Simulation summary

compound & system & theory & remark & ω$_{harm}$ [cm^-1] & anharmonic wavenumber estimated from a Morse potential [cm^-1] & harmonic band position after H → D exchange [cm^-1] \\
\hline
hydroxylated (101) face of α-cristobalite SiO$_{2}$ with 4.9 OH nm⁻² present as single silanols & band of the Si-H stretch of SiH bonded to two N and O (one mode per cell) at the reacting site after the step O-SiMe3* + SiH(NMe2)3 → O-SiH(NMe2)2* + SiMe3(NMe2) (earlier: SiMe3(NMe2) binds at O-H and loses NMe2 as HNMe2), 1.6 nm² per periodic cell & r2SCAN+rVV10 & such values missed their lab check in r2SCAN+rVV10; the product may have lower forms & 2256 & 2180 & 1622 \\